DFT results

AuAlSe2 [P42/m]
functional: PET-MAD-S 1.6 (machine-learned potential)
lowest optical phonon at the zone centre (negative if imaginary): 43.98 cm⁻¹
mean lattice thermal conductivity at 300 K: 1.779 W/(m K)
lattice thermal conductivity across the c axis at 300 K: 0.842 W/(m K)
lattice thermal conductivity along the c axis at 300 K: 3.653 W/(m K)
mean lattice thermal conductivity at 300 K with a single isotope of each element: 1.794 W/(m K)

AsS2 [C2, no. 5]
functional: PET-OMat-S+D3(BJ) (machine-learned potential)
lowest optical phonon at the zone centre (negative if imaginary): 31.68 cm⁻¹

TaMo2N [Cmmm, no. 65]
functional: DFT-PBEsol
lowest optical phonon at the zone centre (negative if imaginary): 102.5 cm⁻¹

La2In2O2Se3S [Pmc2_1, no. 26]
functional: HISS
lowest optical phonon at the zone centre (negative if imaginary): -33.25 cm⁻¹

AgZn2GaSe4 [I-42m, no. 121]
functional: Hartree-Fock
lowest optical phonon at the zone centre (negative if imaginary): 57.20 cm⁻¹

Zn3Al [C2/m, no. 12]
functional: optB88-vdW
lowest optical phonon at the zone centre (negative if imaginary): 88.52 cm⁻¹

Mg2CdZnO4 [R3m]
functional: DFT-PBEsol
lowest optical phonon at the zone centre (negative if imaginary): 95.87 cm⁻¹

MgIn2Se4 [R-3m, no. 166]
functional: DFT (LDA)
lowest optical phonon at the zone centre (negative if imaginary): 26.89 cm⁻¹

NaICl2 [R-3m, no. 166]
functional: PET-OMat-S (machine-learned potential)
lowest optical phonon at the zone centre (negative if imaginary): -69.53 cm⁻¹

Al4P3Sb [P3m1, no. 156]
functional: GFN1-xTB (tight binding)
lowest optical phonon at the zone centre (negative if imaginary): 23.16 cm⁻¹

CuPdP [F-43m, no. 216]
functional: HSE12s
lowest optical phonon at the zone centre (negative if imaginary): 145.4 cm⁻¹

La2Ge2Se [R-3m, no. 166], shear strain of +1.5% between the [0001] and [11-20] directions
functional: DFT-PBEsol
lowest optical phonon at the zone centre (negative if imaginary): 92.79 cm⁻¹

ScZrTi2P2 [I4mm, no. 107]
functional: DFT-PBEsol
lowest optical phonon at the zone centre (negative if imaginary): 167.7 cm⁻¹
resistivity from phonons at 300 K (in the basal plane): 24.07 μΩ cm
resistivity from phonons at 300 K (along c): 57.15 μΩ cm
electron-phonon coupling constant λ: 0.354
electrons' mean free path at 300 K: 5.071 nm

LaNiO4 [P-1, no. 2]
functional: DFT (r2SCAN)
lowest optical phonon at the zone centre (negative if imaginary): 82.67 cm⁻¹

Rb2Pd3Se4 [Fmmm], on the lattice of Cs2Pd3Se4
functional: DFT-PBEsol
lowest optical phonon at the zone centre (negative if imaginary): 39.22 cm⁻¹

Ta4W3Al [Pmmm]
functional: DFT-PBEsol
lowest optical phonon at the zone centre (negative if imaginary): 69.03 cm⁻¹
electron-phonon coupling constant λ: 0.284
electrons' mean free path at 300 K: 9.076 nm